Computed values

| Formula | Symmetry | System | Method | Remark | Volume per atom [Å3/atom] |
|---|---|---|---|---|---|
| CdScRhPt | F4̄3m | - | LAK | - | 17.7 |
| Cu₂In | C2/m | - | DFT (r2SCAN) | - | 15.0 |
| AlGa₃Sn₄S₄ | Pm | under 1.5 GPa | rVV10 | doubtful: the cells may differ in a second way, such as a distortion that only some of them made, so their differences needn't come from the stated change | 24.5 |
| RhNi₂Cu₂Al₅ | P4mm | under biaxial strain of -1% in the (001) plane | r2SCAN+SOC | - | 12.4 |
| epsilon-W₂C | - | [0001] axis strained uniaxially by +0.8% | DFT-PBEsol | - | 12.4 |
| GaAl₃BAs₅ | R3m | - | DFT (r2SCAN) | - | 21.1 |
| Ta₅Mn₄Ir | P4/mmm | [110] axis strained uniaxially by +1.2% | DFT-PBEsol | - | 14.3 |
| Ba₄Bi₂S | I4/mmm | under 3 GPa | MACE-MPA-0 (machine-learned potential) | - | 41.5 |
| Cs₂TaOBr₅ | I4mm | under 1.5 GPa | DFT (r2SCAN) | - | 31.6 |
| Bi₂TeO₆ | Cmce | under biaxial strain of -3% in the (100) plane | GAM | - | 13.6 |
| CCl2F2 | Fdd2 | - | PET-MAD-S 1.6+D3(BJ) (machine-learned potential) | - | 19.6 |
| Hf₄N₃ | R3̄m | under biaxial strain of -1.5% in the (0001) plane | DFT (r2SCAN) | - | 12.9 |